Calculated properties

Within DFT (PBEsol), InAlN2 (space group P-6m2) is found to have a volume of 12.6 Å³ per atom. ZrSeTe (space group P-6m2) was studied in rev-vdW-DF2, where its volume equals 27.7 Å³ per atom. In experiments on RuO2 (P42/mnm), a = 4.51, c = 3.11 Å (tetragonal) and the density is 6970 kg/m³, or 6.97 g/cm³ (tetragonal, 298 K). rutile-type ruthenium(IV) oxide was studied in DFT (LDA), where its lattice constant a equals 4.426 Å, its lattice constant c equals 3.074 Å, its density equals 7.339 g/cm³ and its mean distance to the nearest neighbour equals 1.918 Å. Within GFN1-xTB (tight binding), zinc blende gallium arsenide (uniaxially strained by +1.6% along [110], zero transverse strain) is found to have an energy relative to the unstrained cell of 1.780 meV/atom and a uniaxial stress, positive in tension of 1.486 GPa.